| Crystal | Symmetry | Case | Theory | Remark | Result |
|---|---|---|---|---|---|
| Os₂Al₃ | I4/mmm | substrate-free layer, 1.32 nm thick, parallel to the (110) plane, 6 atomic layers | RPBE on rescaled r2SCAN geometries | not checked against measurements | energy per atom relative to the bulk crystal at 0 K 0.262 eV atom⁻¹; surface excess energy based on nominal area at 0 K 1.98 J m-2 |
| amorphous form of Ga₂O₃ | - | O atom (bonded to 3 Ga at 1.85 to 1.92 Å), defect-free, quenched sample 8 | r2SCAN with semicore states | such values missed their lab check; a learned potential made the glass | C_Q (e²qQ/h) of ¹⁷O 4.62 MHz |
| hexagonal La2O3 | P-3m1 | Zn on La's site, charge -2, spin 1/2, about Cs symmetry, nucleus: O with 5 La at 2.38 to 2.90 Å, 3.13 Å from the atom with the most spin, mean of 3 alike | PBEsol on HSE06 geometries | this charge is never the stable one | isotropic hyperfine parameter a for ¹⁷O -18.7 MHz; anisotropic ¹⁷O hyperfine coupling constant b (A∥ = a + 2b) -3.50 MHz; ¹⁷O quadrupole coupling constant 1.28 MHz; atomic spin population (Voronoi partitioning) 0.042 electrons |
| pristine (110) facet of Ta | - | ordered monolayer of the carboxylic acid C9H18O2 (R-COOH → RCOO* + ½ H2, R = octyl) | rev-vdW-DF2 | not checked against measurements; a small difference, which magnifies errors; at one density or more, a carboxylate has bent over, and binds through its carbon too | grafting energy per additional molecule between grafting densities of 4.35 and 5.21 nm⁻² (negative = favourable) -2.7 eV |
| the gas-phase oxidative addition Ru(cymene) + CH4 → RuH(cymene)(CH3) | - | cymene: p-cymene | ωB97M-V//ωB97X-D3(BJ) (ωB97X-V for some structures) | this method missed its lab check on transition metals' reaction enthalpies | enthalpy change from reactants to products at 298 K -81.7 kJ mol⁻¹; ΔGr at 1 bar and 100 °C -23.1 kJ mol⁻¹; ΔGr at 1 bar and 200 °C -7.2 kJ mol⁻¹; ΔGr at 1 bar and 300 °C 8.5 kJ mol⁻¹; ΔGr at 1 bar and 400 °C 23.9 kJ mol⁻¹ |
| bare MgO(100) | - | reaction Mg* + 2 CH3SH(g) → Mg vacancy holding 2 H + Mg(SCH3)2(g) at a top Mg atom (originally bonded to 5 O), 1.41 nm² cell | ωB97M-V//r2SCAN+rVV10 | r2SCAN+rVV10 missed its lab check on which materials etch | net reaction energy per atom removed 2.91 eV |
| amorphous In-Zn-O with In:Zn = 1:2 | - | In atom (bonded to 6 O; 3.74 Å from the defect) at an O vacancy holding one H (charge -1; as H on metal; the missing O was bonded to 2 In and 2 Zn; nearest metals Zn at 1.9 Å, In at 2.1 Å, In at 2.3 Å, Zn at 2.7 Å and Zn at 3.2 Å) | r2SCAN meta-GGA | not checked against measurements; a learned potential made the glass; it may ionize in a larger cell; metals trap two of the electrons, and in HSE06 such forms are almost never as stable as charge +1; without the cell's charged background, about 0.2 eV higher per unit of positive charge; with the core hole its sign may differ | initial-state In 1s core-level binding energy shift relative to the In average in the defect-free film -0.28 eV; initial-state contribution to the In 1s binding energy shift, referenced to the same atom with no defect present 0.07 eV |
| amorphous multicomponent oxide with In, Ga and Zn cations in a mole ratio of 2:3:1 | - | O atom (bonded to 2 In and 1 Ga; 2.90 Å from the defect) at interstitial H (charge +1; as a hydroxyl; nearest metals Ga at 2.3 Å, In at 2.6 Å, In at 2.7 Å, In at 2.9 Å and In at 2.9 Å) | r2SCAN meta-GGA | not checked against measurements; a learned potential made the glass; without the cell's charged background, about 0.2 eV higher per unit of positive charge; with the core hole its sign may differ | initial-state O 1s core-level binding energy shift relative to the O average in the defect-free film -0.64 eV; initial-state contribution to the O 1s binding energy shift, referenced to the same atom with no defect present 0.05 eV |
| amorphous In-Ga-O with In:Ga = 3:1 | - | Ga atom (bonded to 4 O at 1.83 to 1.93 Å), defect-free, quenched sample 6 | LAK on r2SCAN geometries | such values missed their lab check; a learned potential made the glass | C_Q (e²qQ/h) of ⁷¹Ga -11.8 MHz |
| SiH₃ adsorbed on the Si-terminated (110) face of Mo₃Si after preadsorption of 3.7 N(CH₃)₂ species per nm² | - | 1.35 nm² cell | rev-vdW-DF2 | the layer rearranges into a higher form than its reference, and a lower one may exist; the search may have missed a lower arrangement of the layer | q_ads (Bader) -0.31 e; adsorbate-induced work function change 0.16 eV; highest harmonic wavenumber of the adsorbate 2005 cm-1 |
| Ru(0001) with one hcp-bound O atom per four top-layer Ru atoms (2×2 periodicity) | - | Cl atom (bonded to W, and to 2 Ru of the surface) of intact adsorbed WOCl4, coverage 0.99 per nm² | RPBE ΔSCF on r2SCAN+rVV10 geometries | not checked against measurements; at best metastable, as a reacted form is lower | Cl 2p3/2 binding energy shift relative to Cl bonded to W in gas-phase WOCl₄ (work function of the adsorbate-free surface added) -1.89 eV |
| perovskite SrHfO₃ supercell of 8 formula units with 1 Sr replaced by Bi and another 1 by Li | - | lowest arrangement found, stress-free, space group Pm, pseudocubic axes a ≤ b ≤ c, single domain at 0 K and fixed strain | GGA-PBEsol | not checked against measurements; seems to include a switch that may be irreversible; the cell is polar, so this may be a frozen ferroelectric's response | c-axis relative permittivity between −1 and +1 MV/cm 97.9; c-axis induced polarization at E = 1 MV/cm 8.58 μC/cm²; dielectric energy density at an applied field of 1 MV/cm in the c direction 3.50 J/cm³ |
| clean RuAl(110) surface | - | ordered monolayer of the carboxylic acid C5H10O2 (R-COOH → RCOO* + ½ H2, R = butyl), 5.32 molecules per nm², 2 per cell | BEEF-vdW on rev-vdW-DF2 geometries | not checked against measurements; r2SCAN+rVV10's magnetism here may be an artefact | SAM formation energy per molecule vs the unfunctionalized surface and gas-phase precursor (negative if exothermic) -1.18 eV; WF of the uncoated surface 4.91 eV |
| HfZrO4 | Pc | W on Hf's site next to interstitial H, polar orthorhombic phase, Hf and Zr in alternate (001) planes, charge +1, spin 1, about C1 symmetry, nucleus: O with 1 H at 0.97 Å, 1 W at 2.13 Å, 1 Hf at 2.27 Å and 1 Zr at 2.36 Å, 2.13 Å from the atom with the most spin | HSE06 hybrid DFT | - | site-projected net spin of p character (PAW sphere) 0.001 electrons |
| β-Si₃N₄(0001) (6.0 NH₂/nm², 6.0 NH/nm²) after adding 5.3 HCl/nm² | - | one impact of a neutral 25 eV Ar atom, incident along the normal, on a line that passes 1.56 Å from Cl 2.5 Å above the top and 0.60 Å from H 0.7 Å above the top, slab at 0 K, depths below the host's highest atom, negative above it | r2SCAN molecular dynamics | one trajectory, not a mean | rise in potential energy 39 fs into the simulation 2.15 eV; rise in potential energy 46 fs into the simulation 4.64 eV; rise in potential energy 71 fs into the simulation 11.91 eV; rise in potential energy 72.4 fs into the simulation 12.20 eV; rise in potential energy 206.8 fs into the simulation 11.19 eV; rise in potential energy 329 fs into the simulation 8.73 eV |
| hydrogen-passivated (2×1) reconstruction of the silicon (001) surface, outside the reaction site | - | reaction GeH3CH3(g) → GeH2CH3* + H* (dissociative adsorption) at neighbouring atoms of two dimers in one row (bare Si and bare Si), 2.36 nm² cell | RPBE//r2SCAN+rVV10 | r2SCAN+rVV10 missed its lab check on barriers | transition-state energy relative to the adsorbed state 0.03 eV; relative energy of the transition state (zero = separated reactants) 0.02 eV; reverse activation energy 2.12 eV |
| rock-salt PbSe | Fm3̄m | Arᵢ, with the pure elements as reservoirs | rev-vdW-DF2 with HSE06 band edges | a lower state may be missing; not checked against measurements | formation energy for EF in the middle of the band gap 3.15 eV; favored charge state for the Fermi level at the gap center 0.00 e |
| SiC | F4̄3m | oxygen replacing silicon at the intrinsic stacking fault on the (111) plane, charge 0, relative to its site in the bulk | HSE06 on r2SCAN geometries (VASP) | not checked against measurements | relative energy of the site with local hexagonal stacking 0.3 Å from the fault midplane on the cation-face side -0.018 eV; site energy E_site in hexagonal (ABA) stacking at a distance of 2.2 Å from the central plane of the fault in the anion-face direction 0.019 eV |
| monoclinic (P21/c) HfO2 with Ca on 6.25% of the cation sites and Ta on 12.5% of the cation sites | - | stress-free, one quasi-random Hf26Ta4Ca2O64 cell | DFT-LDA | not checked against measurements | pseudocubic short-axis length 5.053 angstrom; intermediate pseudocubic lattice parameter 5.139 angstrom; longest edge of the pseudocubic cell 5.212 angstrom |
| HfO₂/SiO₂ on strained Si₀.₇₅Ge₀.₂₅(001) lattice-matched in plane to Si | - | Si vacancy with added 4 H (charge 0; 3.0 Å into the Si0.75Ge0.25 from the Si0.75Ge0.25/SiO2 interface at the channel's upper face; nearest its centre are H at 1.1 Å, H at 1.1 Å and H at 1.2 Å) in a stack | PBEsol on HSE06 geometries | atoms' shifts narrowly missed their lab check; one small model of the interface; the alloy is an ordered stand-in | change in initial-state Ge 2p binding energy caused by the defect at one atom 4.4 Å from its centre 0.01 eV; change in initial-state Ge 2p binding energy caused by the defect at one atom 4.5 Å from its centre 0.01 eV; mean defect-induced chemical shift of the oxygen 1s binding energy (initial state, 2 atoms at 4.7 Å from the defect centre) 0.01 eV |
| HCOOH(ads) → HCOO(ads) + H(ads) on Ir(211) at a CH₂CHCH₂ precoverage of 1.8 nm⁻² | - | 1.09 nm² cell | rev-vdW-DF2 | this method missed its lab check on clean surfaces' barriers; the barrier may be too low, as DFT didn't follow the whole path | forward activation barrier from the adsorbed reactant 0.27 eV; activation energy of the reverse reaction from the separately adsorbed products 1.42 eV; change in transition-state energy from the clean surface, with both energies relative to the gas 0.05 eV |
| AlN | - | Ga_Al–Zn_Al pair, charge +1, spin 1, about Cs symmetry, nucleus: Al with 4 N at 1.87 to 1.91 Å, 1.91 Å from the atom with the most spin, mean of 2 alike | HSE06 hybrid DFT | the isotropic part lacks core polarization | ²⁷Al principal hyperfine constant Aii (smallest in magnitude) -10.4 MHz; principal ²⁷Al hyperfine coupling of second-largest magnitude -12.1 MHz; principal ²⁷Al hyperfine coupling of largest magnitude -12.3 MHz |
| amorphous multicomponent oxide with In, Ga and Zn cations in a mole ratio of 5:1:3 | - | O atom (bonded to 3 In; to 3 In and 1 Ga without the defect; 3.56 Å from the defect) at interstitial H (charge -1; as a hydroxyl; nearest metals In at 2.3 Å, Zn at 2.5 Å, In at 2.5 Å, In at 2.7 Å and Zn at 3.0 Å) | r2SCAN meta-GGA | such values missed their lab check; a learned potential made the glass; metals trap two of the electrons, and in HSE06 such forms are almost never as stable as charge +1; includes a lasting rearrangement of the glass | C_Q (e²qQ/h) of ¹⁷O 4.22 MHz; asymmetry ηQ of the quadrupole coupling tensor 0.29 |
| reconstructed, initially unterminated m-HfO₂(001) with 2 F substituting for each O (8.5 per nm²) | - | recoil ejection of HfF from the surface, kick along the outward normal to the group HfF as a whole, which has 1 Hf-O and 5 Hf-F bonds to the surface and whose Hf lies 1.57 Å below the highest atom, 1.06 nm² cell at 0 K, one trajectory after a recoil of 6.349 eV, the departing fragment being the kicked atoms with any ligands that hung on them, less any that have broken away | r2SCAN molecular dynamics | may be off, as the trajectory didn't conserve energy well | sum of the atomic-sphere magnetic moments of the departing fragment at 23.04 fs 0.00 μ_B; sum of the atomic-sphere magnetic moments of the departing fragment at 47.04 fs 0.00 μ_B; sum of the atomic-sphere magnetic moments of the departing fragment at 77.04 fs 0.00 μ_B; sum of the atomic-sphere magnetic moments of the departing fragment at 116.04 fs 0.00 μ_B; sum of the atomic-sphere magnetic moments of the departing fragment at 167.04 fs 0.00 μ_B; sum of the atomic-sphere magnetic moments of the departing fragment at 229.57 fs 0.00 μ_B |